Within r2SCAN, PtAu14Zn [Amm2] is found to have a Drude plasma energy ħΩ_p of 5.57 eV, a Fermi velocity vF (rms) of 9.16 ×10⁵ m/s, an interconnect figure of merit ρλ of 16.1 ×10⁻¹⁶ Ω m², a smallest principal plasma frequency of 5.41 eV, a maximum plasma energy ħω_p of 5.85 eV and a resistivity × MFP along the best axis of 14.8 ×10⁻¹⁶ Ω m².

BaPrCuTe3 [Cmcm, no. 63] was studied in r2SCAN+rVV10, where its shortest Cu–Te bond length equals 2.65 Å, its shortest Pr–Te bond length equals 3.11 Å and its shortest Ba–Te bond length equals 3.46 Å.

Ag2Cr3TaS8 [Pm, no. 6] was studied in HSE06, where its calculated VBM–CBM gap equals 0.0 eV.

Ta2Se [P4/nmm, no. 129] was studied in r2SCAN+rVV10, where its unscreened free-carrier plasma energy ħω_p equals 2.88 eV, its lowest bare plasma energy over all polarisations equals 2.18 eV, its energy of the lowest plasmon mode equals 22.16 eV, its −ε1/ε2 at 633 nm equals 0.14, its solar absorptivity of the opaque material equals 45 % and its luminous transmittance T_lum for a 10 nm thin film equals 32 %.

RbVOF3 [Pbam, no. 55] was studied in HSE06, where its calculated Eg^dir equals 4.40 eV.

Ta2Au [I4/mmm] was studied in r2SCAN, where its electric field gradient Vzz at Ta equals -1.37 ×10²¹ V/m², its quadrupole asymmetry parameter for tantalum equals 0.00, its Ta quadrupolar coupling constant CQ (absolute value) equals 105 MHz and its highest nuclear quadrupole resonance frequency of tantalum equals 22.5 MHz.

MnSiPO [Pmc2_1, no. 26] was studied in r2SCAN, where its B/G equals 1.77, its longitudinal wave velocity equals 5.67 km/s, its shear wave velocity equals 3.22 km/s, its average sound velocity equals 3.58 km/s, its T_Debye equals 419 K and its κph,min equals 1.0 W/mK.

Within r2SCAN, Sc4Mo2Zn3C3 [C2/c] is found to have a Sc 3d PDOS per atom integrated over occupied states of 1.9, a centre of gravity of the occupied Sc 3d states with respect to the Fermi energy of -2.04 eV, a Mo 4d PDOS per atom integrated over occupied states of 5.2, a centre of gravity of the occupied Mo 4d states with respect to the Fermi energy of -2.81 eV, a Zn 3d PDOS per atom integrated over occupied states of 9.9 and a centre of gravity of the occupied Zn 3d states with respect to the Fermi energy of -7.03 eV.

Within r2SCAN+rVV10 shifted to the HSE06 gap, Cs4HTeI [I4mm] is found to have an ordinary-ray index of refraction at a wavelength of 589 nm of 1.97 and a n (E ∥ c, λ = 589 nm) of 1.98.

Recoil-free γ-ray resonance absorption by tin-119 in Sc4SnSbTe2 [P2/m, no. 10] was studied in r2SCAN+rVV10, where its chemical isomer shift of tin relative to SnO2 or CaSnO3 equals 1.89 mm/s and its Sn quadrupole splitting equals 0.03 mm/s.

Na2ThTeO6 [R-3, no. 148] was studied in r2SCAN + SOC, where its spin splitting of the valence band equals 0.00 meV, its spin-splitting coefficient αVB equals 0.00 eV Å, its spin splitting ΔCB equals 0.00 meV and its k-linear conduction-band spin-splitting coefficient equals 0.00 eV Å.

Within r2SCAN, Au8Zn2Ga [C2/m] is found to have a formation energy per atom of -0.1 eV/atom.

C5H9N2NaO6 [P-1, no. 2] was studied in r2SCAN+rVV10, where its me* equals 7.40 m_e.

Within r2SCAN shifted to the HSE06 gap, CaNF [C2/m] is found to have a n (E ∥ c, λ = 589 nm) of 1.70, a refractive index at 589 nm for light polarized along b of 2.15 and a refractive index along a* (λ = 589 nm) of 2.21.

Y2Rh3Zn [R-3m, no. 166] was studied in r2SCAN, where its volume equals 18 Å³/atom.

KBa3NpS6 [R-3c, no. 167] was studied in HSE06, where its calculated Eg^dir equals 1.91 eV.